Simulation summary

* AlN (aluminum nitride) in No. 148: r²SCAN shear modulus 95 GPa, Young's modulus 243 GPa; vs experiment: AlN (P63mc): shear modulus = 137 GPa (ceramic, 298 K), Young's modulus = 345 GPa (bulk value)
* Ni<sub>6</sub>Y<sub>2</sub>TbB<sub>6</sub>C<sub>3</sub> in No. 139: r²SCAN shear modulus 82 GPa, Young's modulus 215 GPa
* Co<sub>17</sub>Y<sub>2</sub> in No. 166: r²SCAN volume 12.6 Å³/atom
* Ni<sub>9</sub>O<sub>14</sub> in No. 2: r2SCANh calculated band gap 1.56 eV
* Ni<sub>9</sub>Sr<sub>2</sub>B in No. 191: r²SCAN volume 13.6 Å³/atom
* BaTa<sub>2</sub>O<sub>6</sub> (barium metatantalate) in No. 225: HSE calculated band gap 3.45 eV; vs experiment: BaTa2O6 (orthorhombic): band gap = 4.1 eV
* (100)-oriented Pd<sub>2</sub>B surface in No. 205, sites: 1: RPA, on RPBE's structures adsorption energy of H in the RPA -0.07 eV, adsorption energy of S in the RPA -1.20 eV, adsorption energy of H less that of S in the RPA 1.13 eV
* Pd<sub>2</sub>NiY<sub>7</sub>H in No. 36: r²SCAN calculated band gap 0.00 eV
* LiSrYbAlSbSe2 in P63/mmc: r²SCAN net moment 0.00 μB/atom
* VNbO<sub>5</sub> in No. 62: r²SCAN density 3.22 g/cm³, energy above competing phases -41 meV/atom, cohesive energy 6.31 eV/atom
* NaNbO<sub>3</sub> (sodium niobate) in No. 62, (120) slab: r²SCAN surface energy 0.99 J/m2
* (111)-oriented Zn<sub>4</sub>TiZr surface in No. 216: r²SCAN surface energy 1.72 J/m2
* Zn<sub>8</sub>N<sub>3</sub>H<sub>8</sub>O<sub>2</sub>F<sub>11</sub> in No. 6: HSE calculated band gap 4.84 eV
* AgNaF<sub>2</sub> in No. 166: r2SCAN+rVV10 net moment 0.00 μB/atom
* Pt6Cu3H in Pmmn: r²SCAN shear modulus 51 GPa, Young's modulus 143 GPa
* Mg<sub>45</sub>ScY<sub>12</sub> in No. 160, H interstitial: r²SCAN binding energy of one added H atom 1.20 eV, volume that one added H atom takes up -0.3 Å³, change of the cell's net moment with one H atom added 0.00 μB